Task: estimate the r2SCAN result for InGa6Sb7 [R3].
Answer: electron effective mass 0.02 m_e

Task: estimate the PET-OMat-S (machine-learned potential) result for Hf2W2C3 [C2/m].
Answer: bulk modulus 231 GPa

Task: estimate the PBEsol result for Nb5Cu [P4/mmm].
Answer: lowest optical phonon at the zone centre (negative if imaginary) 82.74 cm⁻¹

Q: What does HSE06 give for ordered In2.5Ga0.5Te4 [I-4] (at p = 2 GPa)?
A: The calculated band gap is 0.00 eV.